DFT results

formula	symmetry	theory	remark	electron effective mass [m_e]
NaBeAs	P4/nmm	r2SCAN	doubtful	0.37